r²SCAN+D3(BJ) gives Lu2TaNbO8 [No. 3] a volume of 12 Å³/atom. r²SCAN predicts that Zn6TiO8 [No. 225] (uniaxial strain ∥ [111]: +0.75%) has a static dielectric constant of 26. PET-OMat-S+D3(BJ) (machine-learned potential) predicts that Rb4SeTe [No. 166] (-2.4% equibiaxial strain in (11-20)) has a volume of 45 Å³/atom. GGA-PBEsol gives RbIrSe2 [No. 160] a hole mass (harmonic mean over directions) of 0.867 m_e, a shear modulus (Hill average) of 33.17 GPa, a Young's modulus (Hill average) of 84.56 GPa, an elastic constant C11 of 132.8 GPa and an elastic constant C12 of 49.25 GPa. r²SCAN-L gives MoVAl6 [No. 123] a volume of 15 Å³/atom. PET-OMAD-S (machine-learned potential) gives GeSi3 [P2/m] a shear modulus (Hill average) of 47.79 GPa, a Young's modulus (Hill average) of 120.1 GPa, a Poisson's ratio (Hill average) of 0.257, a Vickers hardness (empirical estimate) of 7.217 GPa, a longitudinal speed of sound in a polycrystal of 6.798 km/s and a transverse speed of sound in a polycrystal of 3.889 km/s. r²SCAN gives Ti2NbAl5 [No. 47] a bulk modulus of 126 GPa. SCAN gives BaAg2Ga [No. 166] a calculated band gap of 0.0 eV.